DFT results

| Compound | Symmetry | Functional | Result |
|---|---|---|---|
| Al2Cd | P-3m1 | r²SCAN | DOS near E_F (about ±0.2 eV) 0.319 states/eV per atom; mean magnitude of the group velocity on the Fermi surface 12.70 10⁵ m/s |
| WNbO5 | I4mm | r²SCAN | DOS near E_F (about ±0.2 eV) 0.274 states/eV per atom |